Computed values

GeN₄Sn₂ [P2₁/m] (under 5 GPa pressure) was studied in DFT (PBEsol), where its cell parameter a equals 8.270 Å, its length of lattice vector b equals 3.278 Å, its unit cell dimension c equals 8.491 Å, its ρ equals 5.961 g/cm^3 and its mean nearest-neighbor separation equals 1.906 Å.